LiGaSi2O6 (C2/c, no. 15), Ga on the Li site (GaLi) / HSE (remark: further charges may be stable; The perfect crystal gains by a distortion that a defect or a carrier set off in another calculation, so it is probably unstable at 0 K, and these numbers are for the undistorted form) / (2+/1+) double donor level above the valence band: 3.79 eV / (2+/1+) double donor level below the conduction band: 2.73 eV / (1+/0) donor level above the valence band: 4.16 eV / (1+/0) donor level below the conduction band: 2.35 eV
scheelite-type RbIO4, Cl replacing O (ClO) / DD-RSH-CAM / (1+/1-) transition level above the valence band: 4.62 eV / (1+/1-) transition level below the conduction band: 3.15 eV
VZn3(111) (P4/mmm, no. 123), VZn3-terminated, with VZn3 beneath / r²SCAN / local moment on the vanadium atoms nearest the surface: 2.37 μB
Ge4Te3S(010) (P2/c, no. 13), Te-terminated, with Te and 2 Ge beneath, from the bulk band edges / HSE / electron affinity χ: 3.83 eV